Simulation summary

At the transition-state theory on ωB97M-V//r2SCAN+rVV10 level, the reaction [C6H5N]H* + Ru(EtCp)2 → [C6H5N]Ru(EtCp)* + EtCpH (Ru(EtCp)2 = bis(ethylcyclopentadienyl)ruthenium) at a full inhibitor layer of aniline (bound by aniline → C6H6N* + H*; 2.7 per nm²) on bare amorphous Al2O3 (1.11 nm² cell, gas at 10 Pa) (remark: not checked against measurements; an unconfirmed saddle; one patch of a glass that a learned potential made; with estimated vibrations) shows a Arrhenius activation energy of the reaction from the adsorbed state (250 °C) of 4.20 eV, a log10 of the rate constant of the reaction from the adsorbed state in s⁻¹ (250 °C) of -26.8, a log10 of the reverse rate constant in s⁻¹ (250 °C) of -0.4 and a log10 of the reaction probability per collision (250 °C) of -31.2. According to transition-state theory on rev-vdW-DF2//r2SCAN+rVV10, the reaction ZnEt2 → C4H9Zn* + H* (by C-H scission; ZnEt2 = diethylzinc) at a full inhibitor layer of butanethiol (bound by BuSH → C4H9S* + ½ H2; 5.9 per nm²), less one molecule per cell, on bare Mo(110) surface (at a gas pressure of 10 Pa, in a 1.54 nm² simulation cell) (remark: not checked against measurements; from a constrained structure, not a true saddle; other bonds change too; the top may be a constrained point on the way into the layer; with estimated vibrations) has a Arrhenius activation energy of the reaction from the adsorbed state (250 °C) of 0.33 eV, a log10 of the rate constant of the reaction from the adsorbed state in s⁻¹ (250 °C) of 8.9, a log10 of the reverse rate constant in s⁻¹ (250 °C) of -2.8 and a log10 of the reaction probability per collision (250 °C) of -5.9. At the transition-state theory on HSE06-D3(BJ)//r2SCAN+rVV10 level, the reaction N-H* + HfCl4 → N-HfCl3* + HCl at a full inhibitor layer of phenol (bound by phenol → C6H5O* + H*; 1.7 per nm²), less one molecule per cell, on a-Si₃N₄ with an areal density of 4.3 per nm² for NH₂ and 4.3 per nm² for NH (at a gas pressure of 10 Pa, in a 1.16 nm² simulation cell) (remark: not checked against measurements; its edge-sharing tetrahedra may be unusually reactive; one patch of a glass that a learned potential made; the slab has a lower form; with estimated vibrations) shows a Arrhenius activation energy of the reaction from the adsorbed state (250 °C) of 0.32 eV, a log10 of the rate constant of the reaction from the adsorbed state in s⁻¹ (250 °C) of 10.1 and a log10 of the reaction probability per collision (250 °C) of 0.0. According to transition-state theory on rev-vdW-DF2//r2SCAN+rVV10, the reaction HfCl4 → HfCl3* + Cl* at a full inhibitor layer of aniline (bound by aniline → C6H6N* + H*; 3.6 per nm²) on clean (111) face of CoSi₂ exposing a Si-Co-Si triple layer (at a gas pressure of 10 Pa, in a 1.10 nm² simulation cell) (remark: not checked against measurements; from a constrained structure, not a true saddle; the top may be a constrained point on the way into the layer; with estimated vibrations) has a Arrhenius activation energy of the reaction from the adsorbed state (250 °C) of 1.32 eV, a log10 of the rate constant of the reaction from the adsorbed state in s⁻¹ (250 °C) of 0.4, a log10 of the reverse rate constant in s⁻¹ (250 °C) of 6.6 and a log10 of the forward rate per site in s⁻¹, ignoring the reverse reaction (250 °C) of -8.6. At the transition-state theory on optB88-vdW//r2SCAN+rVV10 level, the reaction HfCl4 → HfCl3* + Cl* at a full inhibitor layer of butyltrihydroxysilane (bound by Si(nBu)(OH)3 → SiC4H11O3* + ½ H2; 5.1 per nm²) on bare Ru(0001) surface (at a gas pressure of 10 Pa, in a 1.57 nm² simulation cell) (remark: not checked against measurements; from a constrained structure, not a true saddle; the inhibitors move aside, over an unknown barrier; the top may be a constrained point on the way into the layer; the top of the way in, as none of the reaction's own was located; with estimated vibrations) shows a Arrhenius activation energy of the reaction from the adsorbed state (250 °C) of 0.51 eV, a log10 of the rate constant of the reaction from the adsorbed state in s⁻¹ (250 °C) of 7.5, a log10 of the reverse rate constant in s⁻¹ (250 °C) of 9.7 and a log10 of the forward rate per site in s⁻¹, ignoring the reverse reaction (250 °C) of -1.3. At the transition-state theory on optB88-vdW//r2SCAN+rVV10 level, the reaction Mo(PhEt)2 → Mo(PhEt)* + PhEt (Mo(PhEt)2 = bis(ethylbenzene)molybdenum) on (-111) facet of monoclinic HfO₂ bearing 2.3 terminal and 6.9 bridging chlorine atoms per square nanometer (at a gas pressure of 10 Pa, in a 1.31 nm² simulation cell) (remark: r2SCAN+rVV10 missed its lab check on sticking probabilities; a lower path may exist; a spin crossing wasn't calculated; an electron probably moves on adsorption; includes the strain of a crowded layer; the saddle may be that of another motion) shows a Arrhenius activation energy of the reaction from the adsorbed state (250 °C) of 1.59 eV and a log10 of the rate constant of the reaction from the adsorbed state in s⁻¹ (250 °C) of -1.9. At the transition-state theory on rev-vdW-DF2//r2SCAN+rVV10 level, the reaction [C6H5O]* + Ru(tmm)(CO)3 → [C6H5O]Ru(tmm)(CO)2* + CO (Ru(tmm)(CO)3 = tricarbonyl(trimethylenemethane)ruthenium) at a full inhibitor layer of phenol (bound by phenol + OH* → C6H5O* + H2O; 4.1 per nm²) on amorphous SiO₂ with 4.1 OH per 100 Å² of surface (at a gas pressure of 10 Pa, in a 1.45 nm² simulation cell) (remark: not checked against measurements; from a constrained structure, not a true saddle; one patch of a glass that a learned potential made; the slab has a lower form; with estimated vibrations) shows a Arrhenius activation energy of the reaction from the adsorbed state (250 °C) of 4.65 eV, a log10 of the rate constant of the reaction from the adsorbed state in s⁻¹ (250 °C) of -32.9 and a log10 of the reaction probability per collision (250 °C) of -47.3. According to transition-state theory on optB88-vdW//r2SCAN+rVV10, the reaction MoCl5 → MoCl4* + Cl* at a full inhibitor layer of phenylphosphonic acid (bound by PhPO3H2 → PC6H6O3* + ½ H2; 2.0 per nm²), less one molecule per cell, on bare W(110) (1.48 nm² cell, gas at 10 Pa) (remark: not checked against measurements; from a constrained structure, not a true saddle; with estimated vibrations) has a Arrhenius activation energy of the reaction from the adsorbed state (400 °C) of 0.13 eV, a log10 of the rate constant of the reaction from the adsorbed state in s⁻¹ (400 °C) of 12.2 and a log10 of the forward rate per site in s⁻¹, ignoring the reverse reaction (400 °C) of 4.1. According to transition-state theory on r2SCAN+rVV10, the reaction MoCl5 → MoCl4* + Cl* at a full inhibitor layer of phenol (bound by phenol → C6H5O* + ½ H2; 5.6 per nm²) on clean TiN (100) facet (at a gas pressure of 10 Pa, in a 1.78 nm² simulation cell) (remark: not checked against measurements; from a constrained structure, not a true saddle; its electronic state is in doubt; the adsorbed precursor is ionized, so this holds only at about one per cell; the top may be a constrained point on the way into the layer; with estimated vibrations) has a Arrhenius activation energy of the reaction from the adsorbed state (400 °C) of 4.77 eV, a log10 of the prefactor of the reaction from the adsorbed state in s⁻¹ (400 °C) of 10.8 and a log10 of the rate constant of the reaction from the adsorbed state in s⁻¹ (400 °C) of -24.9. At the transition-state theory on HSE06-D3(BJ)//r2SCAN+rVV10 level, the reaction O-H* + MoF6 → O-MoF5* + HF (with that O pulled off the surface in the product's settled form) on (0001) facet of wurtzite-type ZnO bearing 5.6 bridging hydroxyl (OH) groups per square nanometer (at a gas pressure of 10 Pa, in a 1.08 nm² simulation cell) (remark: r2SCAN+rVV10 missed its lab check on sticking probabilities; includes a rearrangement of the surface; the polar slab has an unscreened field; the saddle may be that of another motion) shows a Arrhenius activation energy of the reaction from the adsorbed state (250 °C) of 1.00 eV and a log10 of the rate constant of the reaction from the adsorbed state in s⁻¹ (250 °C) of 6.1. According to transition-state theory on r2SCAN+rVV10, the reaction HfCp(NMe2)3 → C11H22HfN3* + H* (by C-H scission; HfCp(NMe2)3 = (cyclopentadienyl)tris(dimethylamido)hafnium) at a full inhibitor layer of (dimethylamino)dimethyl(octyl)silane (bound by SiMe2(nOct)(NMe2) → SiC12H28N* + ½ H2; 1.3 per nm²) on bare Cu(111) surface (at a gas pressure of 10 Pa, in a 1.48 nm² simulation cell) (remark: not checked against measurements; the inhibitors move aside, over an unknown barrier; with estimated vibrations) has a Arrhenius activation energy of the reaction from the adsorbed state (250 °C) of 1.27 eV, a log10 of the prefactor of the reaction from the adsorbed state in s⁻¹ (250 °C) of 12.7, a log10 of the rate constant of the reaction from the adsorbed state in s⁻¹ (250 °C) of 0.5 and a log10 of the reaction probability per collision (250 °C) of -12.3. At the transition-state theory on HSE06-D3(BJ)//r2SCAN+rVV10 level, the reaction O-H* + MoO2Cl2 → O-MoO2Cl* + HCl at a full inhibitor layer of butylphosphonic acid (bound by BuPO3H2 → PC4H10O3* + H*; 2.8 per nm²), less one molecule per cell, on wurtzite CoO(0001) with 5.7 bridging OH per nm² (a model of native cobalt oxide) (at a gas pressure of 10 Pa, in a 1.40 nm² simulation cell) (remark: not checked against measurements; with estimated vibrations) shows a Arrhenius activation energy of the reaction from the adsorbed state (400 °C) of 0.69 eV, a log10 of the rate constant of the reaction from the adsorbed state in s⁻¹ (400 °C) of 7.2, a log10 of the reverse rate constant in s⁻¹ (400 °C) of 11.2 and a log10 of the reaction probability per collision (400 °C) of 0.0.